formula; symmetry; case; theory; result
BaEuSi₄; P3̄m1, trigonal; -; r²SCAN+rVV10; "electronic density of states near the Fermi level (within about 0.2 eV) 0.408 states/eV per atom; spin polarization near the Fermi level 28.74 %; maximum local spin moment 6.738 Bohr magnetons"
InBNP; P3m1; -2.4% biaxial strain in the (0001) plane; PET-MAD-S 1.6+D3(BJ) (machine-learned potential); minimum optical phonon frequency ω_min at the Γ point (imaginary modes negative) 133.1 cm⁻¹